polar orthorhombic (Pca21) ZrO2 with Gd on 3.12% of the cation sites and F on 1.56% of the anion sites, stress-free, one quasi-random Zr31GdO63F cell, lowest unconstrained path found for polarization reversal in 32 formula units; DFT-PBEsol (remark: not checked against measurements; its saddle is one of uniform reversal); polarisation switching barrier: 38.4 meV per formula unit
a-Al<sub>2</sub>O<sub>3</sub> with 7.2 F/nm², ligand transfer F* + AlH(CH3)2 → H* + AlF(CH3)2, which hands H to a top Al atom (originally bonded to 2 O and 2 F), lateral cell area of 1.11 nm²; RPBE//r2SCAN+rVV10 (remark: r2SCAN+rVV10 missed its lab check on barriers; no saddle was found; one patch of a glass that a learned potential made; the barrier may be largely the molecule's release from another site; the surface is metastable, as it has a lower form); energy barrier from the adsorbed state: 0.48 eV